Computed values

Calculations on the (11-20) surface of Mg2Rh3Te (P-3m1) (ending in Mg2Rh3Te over Mg2Rh3Te) with r²SCAN yield a work function φ of 4.27 eV.

Calculations on Ru7 Ta1 (10-11) (P-6m2, no. 187) (terminated by 2 Ru over TaRu) with r²SCAN yield a work function φ of 4.46 eV.

With r²SCAN, we obtain for P1 Pd5 Sn1 (100) (P4/mmm, no. 123) (terminated by a half layer of Pd2Sn over Pd3P) a work function φ of 4.34 eV.

With r²SCAN+rVV10, we obtain for Ba3 Li1 N1 (10-11) (P63/mmc, no. 194) (terminated by Li over Ba) a work function φ of 2.14 eV.

Calculations on CsCl-type MgPd (100) (terminated by Pd over Mg) with r²SCAN yield a work function φ of 4.50 eV.

Calculations on Al2 Ba1 Si2 (101) (I4/mmm, no. 139) (terminated by Si over Al) with r²SCAN yield a work function φ of 4.28 eV.

Calculations on the (001) surface of Ag2TeSe3 (Cc) (ending in Se over Ag2Te) with r²SCAN+rVV10 yield a work function φ of 4.93 eV.

With r²SCAN, we obtain for the (001) surface of Y4Ag3Au (P4/mmm) (ending in Ag over Y, Ag, Y and Ag) a work function φ of 4.00 eV.

Calculations on Al8 Cu4 Tb1 (101) (I4/mmm, no. 139) (terminated by Al over TbCu2Al2) with r²SCAN yield a work function φ of 4.09 eV.

Calculations on Ag1 Te3 (211) (Im-3m, no. 229) (terminated by 2 Te over AgTe) with r²SCAN+rVV10 yield a work function φ of 4.74 eV.

With r²SCAN, we obtain for Ru4 Sn6 Y1 (101) (I-42m, no. 121) (terminated by a half layer of Sn over YSn) a work function φ of 3.92 eV.

With r²SCAN, we obtain for Fe1 Rh1 Sb2 Ti2 (10-11) (R3m, no. 160) (terminated by a half layer of Rh over Ti) a work function φ of 3.41 eV.

With r²SCAN, we obtain for the (001) surface of Ba3Lu2O7 (I4/mmm) (ending in O over Ba) a work function φ of 3.33 eV.

Calculations on the (210) surface of Cu3N (copper nitride) (Pm-3m, no. 221) (terminated by Cu2N over Cu) with r²SCAN yield a work function φ of 4.65 eV. Measurements on Cu3N (Pm-3m) find a work function of 5.06 eV.

With r²SCAN, we obtain for the (101) surface of Y6GaAl2 (Immm) (ending in Y over Ga) a work function φ of 3.25 eV.

With r²SCAN+rVV10, we obtain for Bi1 Pd1 Te1 (110) (P213, no. 198) (terminated by a half layer of Te over BiPd2Te) a work function φ of 4.86 eV.

With r²SCAN, we obtain for shandite-type Pd3Pb2Se2 (10-11) (terminated by a half layer of PdPb over Se) a work function φ of 4.57 eV.

Calculations on the (110) surface of cubic perovskite SrCrO3 (Pm-3m) (ending in half a plane of O over SrCrO) with r²SCAN yield a work function φ of 5.13 eV.

Calculations on Au3 Mg4 Pd1 (0001) (R-3m, no. 166) (terminated by a half layer of Au over Mg, Au and Mg) with r²SCAN yield a work function φ of 3.86 eV.

Calculations on As2 La3 N3 Ni2 (101) (I4/mmm, no. 139) (terminated by La over N and La) with r²SCAN yield a work function φ of 2.27 eV.

With r²SCAN+rVV10, we obtain for the (100) surface of HgSn3SbP (P21/m) (ending in Sn over Hg) a work function φ of 4.04 eV.

Calculations on the (011) surface of La3Y2Mg3 (Immm) (ending in La over Y) with r²SCAN yield a work function φ of 2.97 eV.

Calculations on Mg1 Sc2 Ti1 (100) (P4/mmm, no. 123) (terminated by Ti (out of MgTi) over 2 Sc) with r²SCAN yield a work function φ of 3.42 eV.

With r²SCAN, we obtain for Cu1 P3 Si2 (110) (Cc, no. 9) (terminated by Cu over P and Cu) a work function φ of 4.78 eV.

Calculations on Ge1 S3 Y4 (100) (I4/mmm, no. 139) (terminated by Ge1 S3 Y4 over Ge1 S3 Y4) with r²SCAN yield a work function φ of 2.72 eV.

Calculations on Al18 Mg3 Mo2 (100) (Fd-3m, no. 227) (terminated by 4 Al over Al) with r²SCAN yield a work function φ of 4.33 eV.

Calculations on N1 Sc2 Zr1 (011) (Immm, no. 71) (terminated by Sc over N) with r²SCAN yield a work function φ of 3.13 eV.

Calculations on Bi1 Cu3 S4 (110) (I-42m, no. 121) (terminated by a half layer of S over BiCuS2) with r²SCAN yield a work function φ of 4.86 eV.

Calculations on Ba1 Fe2 Ir1 O8 (001) (P-1, no. 2) (terminated by a half layer of Ba over O) with r²SCAN yield a work function φ of 3.42 eV.

With r²SCAN, we obtain for La1 P2 Rh2 (001) (P4/nmm, no. 129) (terminated by a half layer of P over 2 Rh) a work function φ of 4.79 eV.

With r²SCAN, we obtain for Cu3 Mn1 (112) (I4/mmm, no. 139) (terminated by Cu3 Mn1 over Cu3 Mn1) a work function φ of 4.64 eV.

Calculations on V2 W5 (401) (C2/m, no. 12) (terminated by V2 W5 over V2 W5) with r²SCAN yield a work function φ of 4.85 eV.